First-principles data

Task: estimate the r²SCAN+U result for CoW3P6O24 (R3).
Answer: me* (∥ ab) 3.5 m0 and effective mass of electrons along the crystallographic c axis 3.2 m0

Q: What does r²SCAN give for Ga2CrHf6 (P-62m)?
A: The volume per atom is 19.7 Å³ per atom.

Q: What does r²SCAN give for Ag3As (silver arsenide) (Pm-3m)?
A: The imaginary dielectric function ε2 (interband only) at 0.5 eV is 22, the imaginary dielectric function ε2 (interband only) at 0.75 eV is 15, the imaginary dielectric function ε2 (interband only) at 1 eV is 9.0, the imaginary dielectric function ε2 (interband only) at 1.25 eV is 9.0, the imaginary dielectric function ε2 (interband only) at 1.5 eV is 9.7 and the imaginary dielectric function ε2 (interband only) at 2 eV is 15.

Q: What does r²SCAN+rVV10 give for CuFr3Cl5 (I4/mcm)?
A: The enthalpy of formation is -1.79 eV atom⁻¹.